| formula | case | functional | remark | result |
|---|---|---|---|---|
| Langmuir–Hinshelwood step cyclo[C(CHC)CH(O)CHCCHCH](a) + O(a) → cyclo[C(CHC)CH(O)CHCCCH](a) + OH(a) over Ru(10-11) | - | harmonic transition-state theory on RPBE//rev-vdW-DF2 | - | base-10 logarithm of the per-site forward rate constant in s⁻¹ at 200 °C and unit coverages -7.6; base-10 logarithm of the per-site forward rate constant in s⁻¹ at 300 °C and unit coverages -4.0; base-10 logarithm of the per-site forward rate constant in s⁻¹ at 400 °C and unit coverages -1.4; log10 of the reverse reaction rate per site in s⁻¹ at unit coverages and 300 °C 1.1 |
| *CH3CHCHC → *CH3CCHC + *H over Rh(111) | - | harmonic transition-state theory on rev-vdW-DF2 | this method missed its lab check on barriers | log₁₀ of the forward rate constant k_f (s⁻¹) at 200 °C 8.6; log₁₀ of the forward rate constant k_f (s⁻¹) at 300 °C 9.4; log₁₀ of the forward rate constant k_f (s⁻¹) at 400 °C 10.0; log10 of the reverse reaction rate per site in s⁻¹ at unit coverages and 300 °C 8.1 |
| the reaction MoCl5* + B* → MoCl4* + BCl* on Mo(321) | - | harmonic transition-state theory on RPBE//rev-vdW-DF2 | the barrier may be far too high, as the path may not begin at the reactant's lowest pose; further bonds break past the saddle | base-10 logarithm of the per-site forward rate constant in s⁻¹ at 200 °C and unit coverages 1.7; base-10 logarithm of the per-site forward rate constant in s⁻¹ at 300 °C and unit coverages 3.6; base-10 logarithm of the per-site forward rate constant in s⁻¹ at 400 °C and unit coverages 5.0; log10 of the reverse reaction rate per site in s⁻¹ at unit coverages and 300 °C -1.5 |
| reaction Ir(cod)* → Ir* + cod* on Ir(211) | cod: 1,5-cyclooctadiene | harmonic transition-state theory on r2SCAN+rVV10//rev-vdW-DF2 | the same calculation in rev-vdW-DF2 missed its lab check on barriers; only an estimate, as no saddle converged | log₁₀ of the forward rate constant k_f (s⁻¹) at 200 °C -0.8; log₁₀ of the forward rate constant k_f (s⁻¹) at 300 °C 1.6; log₁₀ of the forward rate constant k_f (s⁻¹) at 400 °C 3.3; log10 of the reverse reaction rate per site in s⁻¹ at unit coverages and 300 °C 2.8 |
| surface decomposition of SiBr2Cl* to SiBr2* + Cl* on the Si termination of tetragonal-phase MoSi2(112) | - | harmonic transition-state theory on r2SCAN+rVV10//rev-vdW-DF2 | the same calculation in rev-vdW-DF2 missed its lab check on barriers; the saddle has no imaginary mode on a rigid slab | log₁₀ of the forward rate constant k_f (s⁻¹) at 200 °C 9.6; log₁₀ of the forward rate constant k_f (s⁻¹) at 300 °C 10.1; log₁₀ of the forward rate constant k_f (s⁻¹) at 400 °C 10.5; log10 of the reverse reaction rate per site in s⁻¹ at unit coverages and 300 °C 6.3 |